Calculated properties

According to a fit to the RPA's screening (on r²SCAN's bands), Cs2TeI6 [No. 225] has an inverse range of the screening of 1.10 Å⁻¹.